| compound | space group | case | functional | remark | ΔEf [eV] |
|---|---|---|---|---|---|
| HfTaNbC3 | P4mm, no. 99 | neutral carbon vacancy (VC) (next to 1 Hf, 4 Nb and 1 Ta), supercell size: 48 atoms, reference: pure elements | MS-PBEl | doubtful: it includes the strain energy of another functional's geometry | 0.39 |
| La5Si2Sb | Fmmm, no. 69 | neutral lanthanum vacancy (VLa) (site 1 of 3), supercell size: 32 atoms, reference: pure elements | hybrid DFT (HSE06) | doubtful: it includes the strain energy of another functional's geometry | 0.39 |
| Fe3Co5 | R-3m, no. 166 | neutral cobalt vacancy (VCo) (next to 8 Co), supercell of 32 atoms, under iron-rich conditions | DFT (r2SCAN) | - | 1.52 |
| MgZrGa2 | P4/mmm, no. 123 | neutral interstitial nitrogen atom (N_i), supercell size: 32 atoms, reference: pure elements | DFT (r2SCAN) | - | -0.33 |
| TlGeSbBr6 | P312, no. 149 | neutral interstitial hydrogen atom (H_i), supercell size: 27 atoms, reference: pure elements | hybrid DFT (HSE06) | doubtful: it includes the strain energy of another functional's geometry | 2.32 |
| ZrNi4P2 | P4_2/mnm, no. 136 | neutral nickel vacancy (VNi), supercell size: 28 atoms, reference: pure elements | r2SCAN+rVV10 | - | 1.16 |
| hexagonal Laves phase Be2W | - | neutral beryllium-on-tungsten antisite (BeW), supercell of 36 atoms, under tungsten-rich conditions | DFT (LDA) | doubtful: it includes the strain energy of another functional's geometry | 2.89 |
| SnGe5Si8 | Cm | neutral Si vacancy (site 7 of 8), 28-atom cell, from the pure elements | hybrid DFT (HSE06) | doubtful: it includes the strain energy of another functional's geometry | 3.25 |
| V2Pt3 | I4/mmm, no. 139 | neutral platinum-on-vanadium antisite (Pt_V), supercell of 25 atoms, under platinum-rich conditions | MS-B86bl | doubtful: it includes the strain energy of another functional's geometry | -0.53 |
| Ru5Pt | P-62m, no. 189 | neutral ruthenium vacancy (VRu) (next to 2 Pt and 10 Ru), supercell of 36 atoms, under ruthenium-rich conditions | hybrid DFT (HSE06) | doubtful: it includes the strain energy of another functional's geometry | 2.45 |
| YRuIn3 | Pm-3m, no. 221 | neutral yttrium vacancy (VY), supercell size: 30 atoms, reference: pure elements | hybrid DFT (HSE06) | doubtful: it includes the strain energy of another functional's geometry | 2.10 |
| ordered In0.5Ga0.5P | Cm, no. 8 | neutral gallium vacancy (VGa) (site 2 of 2), supercell size: 32 atoms, reference: pure elements | MACE-MPA-0 (machine-learned potential) | - | 2.67 |
| GeSb2S4 | R3m, no. 160 | neutral germanium-on-sulfur antisite (GeS) (site 2 of 4), supercell size: 28 atoms, reference: pure elements | PET-OMAD-S (machine-learned potential) | doubtful: it includes the strain energy of another functional's geometry | 1.01 |
| Ru3CuAl6 | Amm2 | neutral Al-on-Ru antisite (next to 9 Al, 4 Cu and 1 Ru), 30-atom cell, from the pure elements | DFT (r2SCAN) | - | 1.66 |
| hexagonal LaBr3 | P6_3/m, no. 176 | neutral lanthanum vacancy (VLa), supercell of 24 atoms, under bromine-rich conditions | DFT-PBEsol | - | 1.77 |
| ordered Mg0.125Cd0.875Te | Fmm2, no. 42 | neutral tellurium vacancy (VTe) (site 4 of 4), supercell size: 32 atoms, reference: pure elements | hybrid DFT (HSE06) | - | 3.17 |
| SnSi5 | P3m1, no. 156 | neutral tin vacancy (VSn) (site 2 of 2), supercell of 36 atoms, under tin-rich conditions | DFT (r2SCAN) | doubtful: a label or description may not fit the structure that was computed | 0.98 |
| Mg2TiGa | P4/mmm | neutral Ga-on-Mg antisite, 32-atom cell, from the pure elements | PET-OMat-S (machine-learned potential) | - | -0.72 |
| ordered Ga0.375Al0.625P0.125As0.875 | Pm, no. 6 | neutral native gallium interstitial (Ga_i), supercell size: 32 atoms, reference: pure elements | r2SCAN+SOC | doubtful: it includes the strain energy of another functional's geometry | 3.45 |
| ordered Cd0.25Zn0.75Se0.5Te0.5 | Pmm2, no. 25 | neutral zinc vacancy (VZn) (next to 4 Te), supercell size: 32 atoms, reference: pure elements | DFT (r2SCAN) | - | 2.58 |
| SrCa2LaNi | P4/mmm, no. 123 | neutral nickel vacancy (VNi), supercell size: 30 atoms, reference: pure elements | DFT-PBEsol | - | 0.58 |
| Ga2AlAs3 | P3m1 | neutral Ga vacancy (site 1 of 4), 36-atom cell, from the pure elements | PET-OMat-S (machine-learned potential) | - | 3.01 |
| K4Ta3BiO12 | Im-3m, no. 229 | neutral potassium vacancy (VK), supercell size: 40 atoms, reference: pure elements | DFT-PBEsol | - | 4.50 |
| orthorhombic CsPbCl3 | Pnma, no. 62 | neutral chlorine vacancy (VCl) (site 2 of 2), supercell size: 40 atoms, reference: pure elements | r2SCAN+rVV10 | doubtful | 3.69 |
| Ti2TaW3N6 | Pmm2 | neutral Ta-on-W antisite (site 2 of 2), 24-atom cell, from the pure elements | DFT-PBEsol | - | -1.70 |
| RuGa2Al6 | P31m, no. 157 | neutral aluminum-on-gallium antisite (AlGa), supercell size: 27 atoms, reference: pure elements | DFT (r2SCAN) | - | 0.20 |
| V5Cr | Cmmm, no. 65 | neutral vanadium vacancy (Vac_V) (site 1 of 3), supercell of 24 atoms, under chromium-rich conditions | DFT-PBEsol | - | 3.34 |
| In8N3P2As3 | Pm, no. 6 | neutral phosphorus vacancy (VP) (site 2 of 2), supercell size: 32 atoms, reference: pure elements | DFT-PBEsol | doubtful | 1.18 |
| Li5NBr2 | Immm | neutral Br interstitial, 40-atom cell, from the pure elements | r2SCAN+D3(BJ)-ATM | - | 0.19 |
| Y3In3ZrTe8 | R-3m, no. 166 | neutral indium-on-yttrium antisite (InY), supercell size: 30 atoms, reference: pure elements | DFT (r2SCAN) | - | 3.57 |
| NbWTe4 | P-3m1, no. 164 | neutral tellurium vacancy (VTe) (site 4 of 4), supercell size: 48 atoms, reference: pure elements | MACE-MPA-0 (machine-learned potential) | doubtful: it includes the strain energy of another functional's geometry | 2.53 |
| chalcopyrite-type AgFeS2 | - | neutral sulfur-on-silver antisite (SAg), supercell size: 40 atoms, reference: pure elements | DFT (r2SCAN) | - | 1.71 |